With r²SCAN+rVV10, we obtain for the band of the O-H stretch of weakly hydrogen-bonded OH bonded to Si (2 modes per cell) at the reacting site before the step B-O-H* + HfCl4 → B-O-HfCl3* + HCl (earlier: BCl3 binds at O-H and loses Cl as HCl, then H2O replaces the grafted group's Cl with OH, releasing HCl (twice)) on α-cristobalite SiO2(101) with 4.9 single silanols per nm² (1.6 nm² cell) (remark: such values missed their lab check in r2SCAN+rVV10) a harmonic vibrational frequency (intensity-weighted average) of 3749 cm⁻¹ and a vibrational wavenumber in the harmonic approximation with hydrogen exchanged for deuterium of 2731 cm⁻¹.
With HSE06, we obtain for an O vacancy near the interface of HfO2/SiO2 on Si(001) (model 2) (1.1 Å into the amorphous HfO2 from interface 3, the second SiO2/HfO2 interface, bonded to 2 hafnium and 1 silicon atoms) (remark: one site in one model) an integrated spin density in charge state 0 of 0.00 μ_B and a minimum cross-vacancy Si-Hf distance, q = 0 of 2.85 Å.
Calculations on a C atom (in C3H7O; bonded to 3 H and C; C-C 1.52 Å) of reacted iPrOH (split into C3H7O (on Si) and H (on N)) on clean (0001) surface of β-Si3N4 (surface coverage 0.67 nm⁻²) with r²SCAN ΔSCF on r²SCAN+rVV10 geometries (remark: not checked against measurements; the surface is metastable, as it has a lower form; other products may be lower) yield a C 1s core-level shift (CLS) relative to C bonded to 3 H and C in gas-phase iPrOH, averaged over 2 such atoms of -0.57 eV, an initial-state part of the C 1s shift (relative to C bonded to 3 H and C in gaseous iPrOH, a mean over 2 such atoms) of 0.38 eV and a final-state (screening) part of the C 1s shift (relative to C bonded to 3 H and C in gaseous iPrOH, a mean over 2 such atoms) of -0.95 eV.
With r²SCAN molecular dynamics, we obtain for one impact of a neutral 50 eV Ar atom on Mo(110), with half a layer of O in threefold hollows (2×1) (incident along the normal, aimed at a point 0.1 Å from the highest atom, which is O, on a line that passes 0.10 Å from O 1.1 Å above the top and 1.65 Å from Mo at the top, slab at 0 K, depths below the host's highest atom, negative above it) (remark: one trajectory, not a mean) a slab KE at t = 633.6 fs of 10.08 eV.